DFT results

We ran r²SCAN+rVV10 on the band of the torsion of OH bonded to Si (the 3rd highest in wavenumber of 3 such; one mode per cell) at the reacting site after the step O-H* + SiMe2(NMe2)2 → O-SiMe(NMe2)2* + CH4 on SiO2(101) (α-cristobalite, 4.9 single silanols/nm²) (cell covering 1.6 square nanometres) (remark: such values missed their lab check in r2SCAN+rVV10; the product may have lower forms; less sure, as it couples to atoms that were held) and found that its harmonic wavenumber is 592 cm-1 and its harmonic wavenumber with D in place of H is 429 cm-1.

When interstitial O in amorphous InGaZnO4 (cooled at 3 K/ps) (at a site where it rests at charge 0 as a peroxide ion, with O bonded to Ga at 1.93 Å, Ga at 1.94 Å, and O bonded to In at 2.25 Å, Zn at 2.38 Å, Fermi level at the conduction band minimum, against ½O2) is calculated with HSE06 (relaxed in HSE06) (remark: a learned potential made the glass; not checked against measurements, and a related check on crystals missed; one site in one model), the formation energy (charge 0) is 1.00 eV, the formation energy (charge -1) is 0.45 eV and the formation energy (charge -2) is -0.65 eV.